First-principles data

1. F3Li2Na (#71): PBEsol directionally averaged hole effective mass (harmonic mean) 2.155 m0, G_VRH 36.09 GPa, Young's modulus E in the Hill approximation 90.31 GPa
2. HfOS3Zr (#71), Imm2 site ordering, fraction of unlike pairs = 57%: PW91 directionally averaged hole effective mass (harmonic mean) 0.362 m0
3. Cd2PbTe3 (#156): PBEsol directionally averaged hole effective mass (harmonic mean) 0.507 m0
4. Ba2BiNbO6 (Pmm2): PBE directionally averaged hole effective mass (harmonic mean) 0.897 m0
5. rock-salt MgS (Fm-3m): LDA directionally averaged hole effective mass (harmonic mean) 0.491 m0
6. AlAs6Ga5 (#156), (0001) in-plane biaxial strain of +1.2%: PW91 directionally averaged hole effective mass (harmonic mean) 0.082 m0
7. Sc2GeSnO7 (Cm): PBEsol (remark: doubtful) directionally averaged hole effective mass (harmonic mean) 3.523 m0
8. ordered Hf0.75Zr0.25O2 (#2): WC (remark: doubtful) directionally averaged hole effective mass (harmonic mean) 1.224 m0
9. Ga2Al2GeO8 (C2/m), -0.5% uniaxial strain along [010]: r2SCAN+rVV10 directionally averaged hole effective mass (harmonic mean) 2.914 m0
10. H3AlO3 (P212121), -2% biaxial strain in the (001) plane: LDA (remark: doubtful) directionally averaged hole effective mass (harmonic mean) 2.062 m0
11. ordered Sc0.8Al0.2N (#166): r2SCAN directionally averaged hole effective mass (harmonic mean) 0.408 m0
12. O10Ta3V (#6), under an applied pressure of 3 GPa: LDA directionally averaged hole effective mass (harmonic mean) 2.208 m0
13. CdBeSSe (Pmm2): LDA directionally averaged hole effective mass (harmonic mean) 0.326 m0
14. AsB6N5 (#155), under an applied pressure of 1.5 GPa: LDA directionally averaged hole effective mass (harmonic mean) 0.453 m0
15. ordered W0.75Mo0.25O3 (#107), (001) in-plane biaxial strain of -2.4%: PBEsol (remark: doubtful) directionally averaged hole effective mass (harmonic mean) 1.550 m0
16. 3C-CSi, (111) in-plane biaxial strain of -3%: GLLB-SC directionally averaged hole effective mass (harmonic mean) 0.540 m0 [experiment: unstrained CSi (3C, F-43m): hole mass = 0.45 m_e]
17. ordered BaZr0.5Ti0.5O3 (#38), uniaxially strained by +0.5% along [100]: LDA+U directionally averaged hole effective mass (harmonic mean) 1.341 m0
18. ordered Na0.5Li0.5TaO3 (#155): PBEsol directionally averaged hole effective mass (harmonic mean) 2.483 m0
19. ordered LiTa0.5Nb0.5O3 (#148), (0001) plane strained biaxially by +2%, remaining dimensions unchanged: PBE directionally averaged hole effective mass (harmonic mean) 1.918 m0
20. ordered Na0.5Li0.5NbO3 (#146), (0001) in-plane biaxial strain of -3.6%: PBEsol (remark: doubtful) directionally averaged hole effective mass (harmonic mean) 2.323 m0
21. hexagonal La2O3, (0001) in-plane biaxial strain of -1%: PBE+D3(BJ) (remark: doubtful) directionally averaged hole effective mass (harmonic mean) 1.633 m0
22. Hf2MgO5 (#63), (010) plane strained biaxially by +1%, remaining dimensions unchanged: PBEsol (remark: doubtful) directionally averaged hole effective mass (harmonic mean) 1.017 m0, strain energy 2.580 meV atom⁻¹
23. Al2BGaN4 (#25): PBE+D3(BJ) directionally averaged hole effective mass (harmonic mean) 1.742 m0
24. ordered AlSe0.75S0.25 (#156), (0001) in-plane biaxial strain of +0.8%: r2SCAN+D3(BJ) directionally averaged hole effective mass (harmonic mean) 0.542 m0, strain energy 1.176 meV atom⁻¹, average in-plane stress (σxx + σyy)/2 (tensile > 0) 1.006 GPa
25. O3SnZn (#155), input symmetry: R32, No. 155: revPBE directionally averaged hole effective mass (harmonic mean) 1.708 m0
26. N-phase NaNbO3, uniaxially strained by +0.75% along [0001]: PBE (remark: doubtful) directionally averaged hole effective mass (harmonic mean) 2.845 m0
27. TaNbO5 (P2/m), +2.4% biaxial strain in the (001) plane: PBEsol (remark: doubtful) directionally averaged hole effective mass (harmonic mean) 5.639 m0
28. Pb3Sn2ZnSe6 (P4mm): r2SCAN (remark: doubtful: the gap is so narrow that the bands may be inverted) directionally averaged hole effective mass (harmonic mean) 0.125 m0
29. KNbSe3 (R3m): r2SCAN directionally averaged hole effective mass (harmonic mean) 0.517 m0
30. Zn4S2SeTe (P1), P1 order with 58% unlike pairs: PBEsol directionally averaged hole effective mass (harmonic mean) 0.245 m0
31. Cd2ZnSeTe2 (P3m1): PBEsol directionally averaged hole effective mass (harmonic mean) 0.140 m0, G_VRH 17.04 GPa, Young's modulus E in the Hill approximation 45.63 GPa, elastic constant C11 73.51 GPa, elastic constant C12 34.73 GPa
32. AgBr2Cu (#166): GFN1-xTB (tight binding) (remark: doubtful) directionally averaged hole effective mass (harmonic mean) 1.937 m0